Rb2CuVS4 (Fddd), (010) surface plane, film thickness 16.6 Å by DFT (PBEsol) => theoretical band gap 0.59 eV
rock-salt tin(II) telluride (Fm-3m), S atom occupying a Te lattice site, dopant: S, 6.25% by HSE06 hybrid DFT => theoretical widest gap near the Fermi level 0.255 eV; vs experiment: undoped SnTe (NaCl type, Fm-3m): band gap 0.18 eV (at L)
V4Rh (C2/m), (001) surface plane, film thickness 15.7 Å by HSE06 hybrid DFT => work function 3.86 eV
TiV2 (I4/mmm), (110) surface plane, film thickness 10.7 Å by r2SCAN+D3(BJ)-ATM => density of states within about 0.2 eV of the Fermi level 1.512 states/eV per atom
YCo2Ga2 (I4/mmm), (100) surface plane, film thickness 4.0 Å by HSEsol (remark: doubtful) => work function 3.95 eV
VS2N3Cl2 (P-1), neutral N vacancy (next to 2 S), 32-atom cell by rVV10 => net spin moment of the cell 1 μB, largest spin moment on one atom 0.508 μB
Pb4SnSe2Te3 (Cm), (010) surface plane, film thickness 6.7 Å by r2SCAN+rVV10 (remark: doubtful: it includes the strain energy of another functional's geometry) => surface energy 0.53 J/m2
TiSiGe (Fdd2) by AM05 (remark: doubtful: it includes the strain energy of another functional's geometry) => energy of mixing from TiSi2 and TiGe2 in the Fddd structure 23.68 meV/atom
In2AlPSb2 (Cm), Ga substituting for Al (next to 2 P and 2 Sb), 1 in 6 by r2SCAN meta-GGA => substitution energy 0.32 eV
PtCuAl, (110) film, approx. thickness 8 Å, Ni instead of the outermost Cu by HISS (remark: doubtful) => density of states within about 0.2 eV of the Fermi level 0.433 states/eV per atom
KLi2Sb, (010) film, ~14 Å thick, indexed on the ordered crystal's axes, outermost Li replaced by Na by HISS+SOC => theoretical smallest direct gap 1.009 eV
Ca2Zn3InGa4 (P-4m2), neutral H interstitial, 30-atom cell by HSE06 hybrid DFT => density of states within about 0.4 eV of the Fermi level 0.244 states/eV per atom
Ni2BiSbO8 (Imm2) by r2SCAN meta-GGA => mean distance from Sb to its 6 nearest neighbours 1.990 Å
Sr2SnI6 (R-3m), Bi atom occupying a Sn lattice site, 1/4 substitution by r2SCAN+D3(BJ) (remark: doubtful: the moment doesn't fit the electron count, so bands are partly filled on this k-mesh) => net spin moment of the cell 0.778 μB, largest spin moment on one atom 0.365 μB
TaNbN (Cm) by r2SCAN meta-GGA => mean distance from Nb to its 3 nearest neighbours 2.167 Å
Co3NiGe8 (C2), neutral Co vacancy (site 3 of 3), relative to the pure elements, supercell of 36 atoms by PET-OMat-S (machine-learned potential) => formation energy 1.20 eV